moganite (silicon(IV) oxide), +1.6% biaxial strain in (010), no Poisson relaxation by HSE06 => calculated band gap 7.66 eV; vs measured: unstrained SiO2 (α-quartz, P3121): band gap = 8.9 eV
CsO2Cl [Cmcm], -1.5% biaxial strain in the (100) plane by PBEsol => hole mass (harmonic mean over directions) 1.964 m_e, energy relative to the unstrained cell 0.749 meV/atom, mean in-plane stress, positive in tension -0.249 GPa
tetragonal Sn3Cr [I4/mmm, No. 139] by optB88-vdW (remark: doubtful: differences from other cells or methods may come from unequal k-meshes, smearings or other settings) => largest spin moment on one atom 3.763 μB
tetragonal MnBaAs [P4/nmm, No. 129] by TASK => calculated band gap 0.00 eV